With transition-state theory on rev-vdW-DF2//r2SCAN+rVV10, we obtain for the reaction aniline → aniline* (which only swaps a proton with the surface) on non-crystalline TiO₂ with 4.1 surface OH groups per square nanometer (1.46 nm² cell, gas at 10 Pa) (remark: this method missed its lab check on sticking probabilities; one patch of a glass that a learned potential made; other bonds change too; the product can fall back, so it assumes a further step that takes 1 s; the saddle may be that of another motion; the step only swaps a proton, and leaves the molecule whole; with estimated vibrations) a common logarithm of the net per-site reaction rate in s⁻¹ at 150 °C, competition from other reactions ignored of -2.2, a common logarithm of the net per-site reaction rate in s⁻¹ at 250 °C, competition from other reactions ignored of -4.1, a common logarithm of the net per-site reaction rate in s⁻¹ at 350 °C, competition from other reactions ignored of -5.7 and a common logarithm of the net per-site reaction rate in s⁻¹ at 450 °C, competition from other reactions ignored of -6.8.

With transition-state theory on rev-vdW-DF2//r2SCAN+rVV10, we obtain for the reaction O-H* + Ru(tmm)(CO)3 → O-Ru(CO)3(tmm·H)* (Ru(tmm)(CO)3 = tricarbonyl(trimethylenemethane)ruthenium) at a full inhibitor layer of butylphosphonic acid (bound by BuPO3H2 + OH* → PC4H10O3* + H2O; 3.4 per nm²) on non-crystalline SiO₂ with 4.1 surface OH groups per square nanometer (1.45 nm² cell, gas at 10 Pa) (remark: not checked against measurements; a structure isn't fully relaxed; from a constrained structure, not a true saddle; one patch of a glass that a learned potential made; the final products' energy is unknown; the slab has a lower form; with estimated vibrations) a common logarithm of the net per-site reaction rate in s⁻¹ at 150 °C, competition from other reactions ignored of -39.5, a common logarithm of the net per-site reaction rate in s⁻¹ at 250 °C, competition from other reactions ignored of -32.3 and a common logarithm of the net per-site reaction rate in s⁻¹ at 350 °C, competition from other reactions ignored of -27.4.